crystal; case; functional; remark; result
gas-phase abstraction TiCpCl3 + SiH3 → TiCpCl2 + SiH3Cl; -; ωB97M-V//ωB97X-D3(BJ); this method missed its lab check on activation energies; enthalpy of the doublet transition state relative to the separated reactants at 298 K 2.0 kJ/mol
gas-phase reaction InEt2(hmds) + NH3 → InEt(NH2)(hmds) + C2H6; hmds: bis(trimethylsilyl)amido; PBE0-D3(BJ); "not checked against measurements; the barrier from the reactants' complex may be much higher"; "one-step activation enthalpy at 298 K relative to the separated reactants 72.8 kJ/mol; entropic term ΔS‡ of the one-step barrier at 298 K and 1 bar, measured from separated reactants -164 J/(mol K)"
gas-phase protolysis Mo(CH2CHCH2)Cp(CO)2 + HCOOH → Mo(HCOO)Cp(CO)2 + CH3CHCH2; -; ωB97M-V//ωB97X-D3(BJ); "this method missed its lab check on activation energies; a lower saddle may exist"; ΔH‡ (298 K, singlet path, vs. separated reactants) 111.5 kJ/mol
gas-phase reaction Mo(MeCp)(CO)2(NO) + H2 → MoH(CO)2(NO) + MeCpH; -; PBE0-D3(BJ); "not checked against measurements; the saddle lies below the separated products; oxidative addition wasn't searched"; "one-step activation enthalpy at 298 K relative to the separated reactants 217.4 kJ/mol; entropic term ΔS‡ of the one-step barrier at 298 K and 1 bar, measured from separated reactants -105 J/(mol K)"
protonolysis reaction HfF4(g) + HCOOH(g) → Hf(HCOO)F3(g) + HF(g); -; PW6B95-D3(BJ)//ωB97X-D3(BJ); "the same calculation in ωB97M-V missed its lab check on activation energies; the saddle lies below the separated products"; ΔH‡ (298 K, singlet path, vs. separated reactants) -13.2 kJ/mol
the gas-phase reaction Si(OEt)4 → Si(OH)(OEt)3 + C2H4; -; ωB97M(2)//PBE0-D3(BJ); not checked against measurements; single-step enthalpy barrier at 298 K 261.8 kJ/mol
formation of atomic Cu and CH3I from CuI and CH3 by gas-phase abstraction; -; CCSD(T)//ωB97X-D3(BJ); "the same calculation in ωB97M-V missed its lab check on activation energies; the saddle lies below the separated products; its basis overbinds saddles with such heavy atoms, so the barrier is probably too low"; enthalpy of the doublet transition state relative to the separated reactants at 298 K 27.0 kJ/mol
gas-phase reaction HfCl4 + SiH3OH → Hf(OSiH3)Cl3 + HCl; "second reactant: a molecular model of a lone silanol, in its smallest model; surface modeled: silica"; PBE0-D3(BJ)//ωB97X-D3(BJ); not checked against measurements; ΔH‡ (298 K, singlet path, vs. separated reactants) -10.1 kJ/mol